Formula, Space group, Method, Result
GaMoRu2, Fm-3m, r2SCAN, E_f -0.17 eV/atom
Y2GaP, Cmcm, r2SCAN, net magnetic moment μ 0.00 Bohr magnetons per atom
ScLiO2, I41/amd, G0W0@r2SCAN, calculated Eg^dir (G0W0+SOC) 6.78 eV; calculated energy difference between the lowest direct and fundamental quasiparticle gaps (G₀W₀ including spin–orbit coupling) 0.00 eV
RbScHBP2O9, P-1, r2SCAN, net magnetic moment μ 0.00 Bohr magnetons per atom